When the perovskite phase of NaTaO3 ((110) film at 0% biaxial strain, space group P-1) is calculated with r2SCAN+rVV10 (remark: not checked against measurements), the average distance from Na to its bonded neighbors is 2.521 Å, the shortest Na–X bond (X = any bonded atom) is 2.362 Å, the Na effective coordination number is 7.8, the max. Na displacement from ideal site is 0.16 Å, the average distance from Ta to its bonded neighbors is 1.979 Å and the shortest Ta–X bond (X = any bonded atom) is 1.977 Å.